Simulation summary

Eu6Mg7H26 [C2/m] by r2SCAN shifted to the HSE06 gap => static refractive index n(0) 2.17, ion-clamped dielectric constant 4.71, index of refraction n for 589 nm light 2.51, optical birefringence (λ → ∞) 0.014, birefringence at a wavelength of 589 nm 0.061, lowest photon energy with direct absorption coefficient α_dir ≥ 1 μm⁻¹ 2.22 eV
CsGd2Ag3Te5 [Cmcm] by r2SCAN+rVV10 shifted to the HSE06 gap => theoretical absorption onset relative to the band gap 0.28 eV, lowest photon energy with direct absorption coefficient α_dir ≥ 10 μm⁻¹ 2.37 eV, optical absorption coefficient for vertical transitions at a wavelength of 589 nm 4.0 per μm, limiting efficiency of a 0.5-micrometre-thick solar cell based on the direct absorption spectrum 21.2 %
Ba2SrCaSb2O [Immm] by r2SCAN+rVV10 => absolute value of the nuclear quadrupole coupling constant of strontium 66.4 MHz, highest nuclear quadrupole resonance frequency of strontium 11.1 MHz, Ca-site Vzz -3.75 ×10²¹ V/m², EFG asymmetry (Ca) 0.07, absolute value of the nuclear quadrupole coupling constant of calcium 3.70 MHz, highest nuclear quadrupole resonance frequency of calcium 0.793 MHz
Pt3V2Se8 [Pbam] by r2SCAN => effective mass of electrons 1.50 m0
ZrNi6Ga6 [Immm] by r2SCAN => Ga 4p PDOS per atom integrated over occupied states 2.3, gallium 4p band centre (filled states only, Fermi level at zero) -4.02 eV
SrMg11Rh [C2/m] by r2SCAN => reflectance at 450 nm 73 %, reflectance at 550 nm 71 %, reflectance at 633 nm 74 %, reflectance at 650 nm 74 %
ScHf2Ga2 [P4/mbm] by r2SCAN => spontaneous magnetization 0.13 T, spin polarization ratio at the Fermi level 39 %
MnPtSnO6 [P42nm] by r2SCAN+U => magnitude of the Mn spin magnetic moment with spin-orbit coupling 2.63 μ_B